DFT results

PBEsol on HSE06 geometries gives Re at the Ga position (Re_Ga) in GaN (charge +3, spin 1/2, about Cs symmetry, nucleus: Ga with 4 N at 1.91 to 2.09 Å, 3.29 Å from the atom with the most spin) a CQ(⁶⁹Ga) of 47.1 MHz and a Voronoi spin population of the atom of 0.003 electrons.

PBEsol on HSE06 geometries predicts that Ca on Ga's site next to a vacancy of O in β-Ga2O3 (C2/m) (charge +2, spin 1/2, on the Ga site with 4 O at a mean 1.84 Å and the O site with 3 Ga at a mean 1.91 Å, about C1 symmetry, nucleus: Ga with 4 O at 1.81 to 1.90 Å, 1.9 Å from the atom with the most spin) has a CQ(⁶⁹Ga) of 25.0 MHz and a Voronoi spin population of the atom of -0.004 electrons.